{"formula": "As9SbTi3W2", "sg": "C2/m", "xc": "r2SCAN meta-GGA", "magnetization M [μB per atom]": 0.00}
{"formula": "La6PaO12", "sg": "R-3", "xc": "r2SCAN meta-GGA", "magnetization M [μB per atom]": 0.05}
{"formula": "C4I2Y3", "sg": "Cmc21", "xc": "rev-vdW-DF2", "magnetization M [μB per atom]": 0.00}
{"formula": "Fe2GeO4", "sg": "Fd-3m", "xc": "HSE06 hybrid DFT", "magnetization M [μB per atom]": 0.00}
{"formula": "O8Ti3Zn2", "sg": "Pmn21", "xc": "r2SCAN meta-GGA", "magnetization M [μB per atom]": 0.00}
{"formula": "Nb5Te2Tl2", "sg": "P4/mmm", "xc": "r2SCAN+rVV10", "magnetization M [μB per atom]": 0.00}
{"formula": "ScW2B3", "sg": "Cmcm", "xc": "r2SCAN meta-GGA", "magnetization M [μB per atom]": 0.00}
{"formula": "HgTiO3", "sg": "C2/m", "xc": "HSEsol", "magnetization M [μB per atom]": 0.00}
{"formula": "Hf2N7Sc6", "sg": "Fm-3m", "xc": "r2SCAN meta-GGA", "magnetization M [μB per atom]": 0.00}
{"formula": "B2 HfIr", "sg": "Pm-3m", "xc": "DFT (PBEsol)", "magnetization M [μB per atom]": 0.00}
{"formula": "As3CsIr2Ru", "sg": "C2", "xc": "r2SCAN meta-GGA", "magnetization M [μB per atom]": 0.00}
{"formula": "SrMgSi4O10", "sg": "P4/ncc", "xc": "r2SCAN meta-GGA", "magnetization M [μB per atom]": 0.00}
{"formula": "FeNiPt", "sg": "Imm2", "xc": "r2SCAN meta-GGA", "magnetization M [μB per atom]": 1.39}
{"formula": "Gd2O5Ti", "sg": "Pnma", "xc": "r2SCAN meta-GGA", "remark": "the magnetic order is undecided", "magnetization M [μB per atom]": 0.00}
{"formula": "marcasite-type RuSb2", "xc": "r2SCAN meta-GGA", "magnetization M [μB per atom]": 0.00}
{"formula": "Ag24F48GdRh7", "sg": "P-1", "xc": "r2SCAN meta-GGA", "remark": "the magnetic order is undecided", "magnetization M [μB per atom]": 0.09}